Calculated properties

crystal; case; functional; remark; result
wurtzite AlN with Sr on 25% of the cation sites and Zr on 25% of the cation sites; stress-free, one quasi-random Al24Sr12Zr12N48 cell; r²SCAN+rVV10; -; stiffened longitudinal acoustic velocity along c 6.18 km/s
rutile TiO2 with 2 V for Ti and 2 N for O in 8 formula units; lowest arrangement found, stress-free, space group P1, the ideal rutile cell's axes a ≤ b; DFT (LDA); not checked against measurements; "lattice parameter a 4.559 Å; cell parameter along the b axis 4.568 Å; c-axis lattice constant 2.904 Å; V/f.u. 30.24 Å^3; maximum deviation from 90° of the angles between lattice vectors 0.3 °"